DFT results

cubic AsGa [F-43m], O substituting for As at the Ga core of a 30° Shockley partial, Burgers vector 1/6⟨112⟩, line along ⟨110⟩, glide plane (111), core structure: glide set, with its core atoms paired along the line, one defect per 16.0 Å of line
functional: HSE06 on r²SCAN geometries
remark: not checked against measurements; includes the potential of a charged line, which depends on the cell
charge transition level ε(+1/-1) at the dislocation core, relative to the bulk VBM: 1.05 eV

hexagonal CSi [P63mc], Si_i at the C-terminated core of the 90° Shockley partial of a basal-plane dislocation, 4H polytype, Burgers vector 1/3⟨1-100⟩, line along ⟨11-20⟩, glide plane (0001), core structure: glide set, with the double-period reconstruction, one defect per 12.3 Å of line
functional: DFT (r2SCAN)
remark: not checked against measurements
charge transition level ε(+2/+1) at the dislocation core, relative to the bulk VBM: 0.65 eV
charge transition level ε(+1/0) at the dislocation core, relative to the bulk VBM: 1.26 eV
charge transition level ε(0/-1) at the dislocation core, relative to the bulk VBM: 1.83 eV
charge transition level ε(-1/-2) at the dislocation core, relative to the bulk VBM: 2.20 eV
Fermi level above the bulk VBM at which the defect in the bulk changes between charge states +3 and +2: 0.53 eV
Fermi level above the bulk VBM at which the defect in the bulk changes between charge states +2 and 0: 1.80 eV

cubic Si [Fd-3m], Si-site Fe impurity at the 30-degree Shockley partial dislocation, Burgers vector 1/6⟨112⟩, line along ⟨110⟩, glide plane (111), core structure: glide set, with its core atoms paired along the line, one defect per 15.4 Å of line
functional: DFT (r2SCAN)
remark: not checked against measurements
charge transition level ε(0/-1) at the dislocation core, relative to the bulk VBM: 0.37 eV
Fermi level above the bulk VBM at which the defect in the bulk changes between charge states +1 and 0: 0.07 eV
Fermi level above the bulk VBM at which the defect in the bulk changes between charge states 0 and -1: 0.34 eV